First-principles data

K2OsO2(OH)4 [I4/mmm]; DFT-r2SCAN; H 1s orbital occupancy per atom 0.3; normalized first moment of the occupied H 1s projected density of states about the VBM -8.57 eV
PaCuSi [P63/mmc]; DFT-r2SCAN; Pa 6d orbital occupancy per atom 3.5; DOS-weighted average of E − E_F over occupied Pa 6d states -2.51 eV; Pa 5f orbital occupancy per atom 1.4; DOS-weighted average of E − E_F over occupied Pa 5f states -1.27 eV; Cu 3d orbital occupancy per atom 9.6; DOS-weighted average of E − E_F over occupied Cu 3d states -4.01 eV
Y3Rh4Ga2 [C2/m]; DFT-r2SCAN; Y 4d orbital occupancy per atom 1.9; DOS-weighted average of E − E_F over occupied Y 4d states -2.37 eV; Rh 4d orbital occupancy per atom 8.4; DOS-weighted average of E − E_F over occupied Rh 4d states -2.44 eV; Ga 4s orbital occupancy per atom 1.2; DOS-weighted average of E − E_F over occupied Ga 4s states -7.08 eV
K3Ag3Bi2 [R-3m]; r²SCAN+rVV10; K 3p orbital occupancy per atom 6.0; normalized first moment of the occupied K 3p projected density of states about the VBM -14.45 eV; Ag 4d orbital occupancy per atom 9.9; normalized first moment of the occupied Ag 4d projected density of states about the VBM -3.99 eV; Bi 6s orbital occupancy per atom 1.8; normalized first moment of the occupied Bi 6s projected density of states about the VBM -10.07 eV
Ti6In2CO [Fm-3m]; DFT-r2SCAN; C 2p orbital occupancy per atom 3.4; DOS-weighted average of E − E_F over occupied C 2p states -3.96 eV; O 2p orbital occupancy per atom 4.9; DOS-weighted average of E − E_F over occupied O 2p states -7.75 eV
Sn2Te2Se [R-3m]; r²SCAN+rVV10; Sn 5s orbital occupancy per atom 1.6; DOS-weighted average of E − E_F over occupied Sn 5s states -6.91 eV; Sn 5p orbital occupancy per atom 2.1; Te 5s orbital occupancy per atom 1.8; DOS-weighted average of E − E_F over occupied Te 5s states -11.20 eV; Te 5p orbital occupancy per atom 4.2
Cs4KH3F2 [Immm]; r²SCAN+rVV10; F 2p orbital occupancy per atom 5.8; normalized first moment of the occupied F 2p projected density of states about the VBM -3.43 eV
LaIn2Al [P4/mmm]; DFT-r2SCAN; In 5p orbital occupancy per atom 1.8; DOS-weighted average of E − E_F over occupied In 5p states -2.69 eV; Al 3p orbital occupancy per atom 1.8; DOS-weighted average of E − E_F over occupied Al 3p states -2.49 eV
BiNb6S8 [P-3]; DFT-r2SCAN; S 3p orbital occupancy per atom 4.5; DOS-weighted average of E − E_F over occupied S 3p states -4.72 eV
NaGaTeO5 [C2/c]; DFT-r2SCAN; Ga 4s orbital occupancy per atom 0.5; normalized first moment of the occupied Ga 4s projected density of states about the VBM -5.90 eV; Ga 4p orbital occupancy per atom 0.8; normalized first moment of the occupied Ga 4p projected density of states about the VBM -3.61 eV; Te 5s orbital occupancy per atom 0.7; normalized first moment of the occupied Te 5s projected density of states about the VBM -9.62 eV
Sc2Fe3Co [R-3m]; DFT-r2SCAN; Sc 3d orbital occupancy per atom 2.0; DOS-weighted average of E − E_F over occupied Sc 3d states -1.81 eV; Fe 3d orbital occupancy per atom 6.8; DOS-weighted average of E − E_F over occupied Fe 3d states -2.51 eV; Co 3d orbital occupancy per atom 7.8; DOS-weighted average of E − E_F over occupied Co 3d states -2.42 eV
MgPt2Al [Fm-3m]; DFT-r2SCAN; Pt 5d orbital occupancy per atom 9.2; DOS-weighted average of E − E_F over occupied Pt 5d states -3.91 eV; Al 3p orbital occupancy per atom 2.5; DOS-weighted average of E − E_F over occupied Al 3p states -4.50 eV
TaRhCu2 [I-4m2]; DFT-r2SCAN; Ta 5d orbital occupancy per atom 4.1; DOS-weighted average of E − E_F over occupied Ta 5d states -3.35 eV; Rh 4d orbital occupancy per atom 8.3; DOS-weighted average of E − E_F over occupied Rh 4d states -3.46 eV; Cu 3d orbital occupancy per atom 9.6; DOS-weighted average of E − E_F over occupied Cu 3d states -3.84 eV
FeMo2Te4 [P1]; r²SCAN+rVV10; Te 5p orbital occupancy per atom 4.2; DOS-weighted average of E − E_F over occupied Te 5p states -3.15 eV
YMgPt2 [P4/mmm]; DFT-r2SCAN; Y 4d orbital occupancy per atom 2.1; DOS-weighted average of E − E_F over occupied Y 4d states -3.12 eV; Pt 5d orbital occupancy per atom 9.2; DOS-weighted average of E − E_F over occupied Pt 5d states -3.38 eV
LiCu2MnCl6 [C2/c]; r²SCAN+U; Cu 3d orbital occupancy per atom 9.6; DOS-weighted average of E − E_F over occupied Cu 3d states -1.46 eV; Mn 3d orbital occupancy per atom 5.2; DOS-weighted average of E − E_F over occupied Mn 3d states -3.47 eV; Cl 3p orbital occupancy per atom 5.6; DOS-weighted average of E − E_F over occupied Cl 3p states -3.22 eV
PtCuIn [P4/nmm]; DFT-r2SCAN; In 5p orbital occupancy per atom 2.1; DOS-weighted average of E − E_F over occupied In 5p states -3.95 eV
Tl3AcBi2Te6 [C2/m]; r²SCAN+rVV10; Ac 6d orbital occupancy per atom 1.9; Ac 5f orbital occupancy per atom 0.4; normalized first moment of the occupied Ac 5f projected density of states about the VBM -3.25 eV; Te 5s orbital occupancy per atom 1.8; normalized first moment of the occupied Te 5s projected density of states about the VBM -10.51 eV; Te 5p orbital occupancy per atom 4.4
Ba2Mn(HPO4)2(H2PO4)2 [P21/c]; r²SCAN+U; P 3p orbital occupancy per atom 1.1; normalized first moment of the occupied P 3p projected density of states about the VBM -6.26 eV; O 2p orbital occupancy per atom 5.1; normalized first moment of the occupied O 2p projected density of states about the VBM -4.02 eV
ZrPdCuIn [F-43m]; DFT-r2SCAN; In 5s orbital occupancy per atom 1.1; DOS-weighted average of E − E_F over occupied In 5s states -6.42 eV; In 5p orbital occupancy per atom 2.6; DOS-weighted average of E − E_F over occupied In 5p states -2.93 eV
Sc2Co [I4/mcm]; DFT-r2SCAN; Sc 3d orbital occupancy per atom 1.9; DOS-weighted average of E − E_F over occupied Sc 3d states -1.57 eV; Co 3d orbital occupancy per atom 8.0; DOS-weighted average of E − E_F over occupied Co 3d states -1.82 eV
YBi2FeO6 [R3]; r²SCAN+U; Fe 3d orbital occupancy per atom 5.6; normalized first moment of the occupied Fe 3d projected density of states about the VBM -5.65 eV; O 2p orbital occupancy per atom 5.0; normalized first moment of the occupied O 2p projected density of states about the VBM -2.31 eV
Ba2Mg4ZnGa3 [P-4m2]; DFT-r2SCAN; Ga 4p orbital occupancy per atom 3.5; DOS-weighted average of E − E_F over occupied Ga 4p states -1.40 eV
La3Co2Zn9 [Immm]; DFT-r2SCAN; La 5d orbital occupancy per atom 3.0; DOS-weighted average of E − E_F over occupied La 5d states -2.14 eV; La 4f orbital occupancy per atom 0.2; DOS-weighted average of E − E_F over occupied La 4f states -1.39 eV; Co 3d orbital occupancy per atom 7.8; DOS-weighted average of E − E_F over occupied Co 3d states -2.11 eV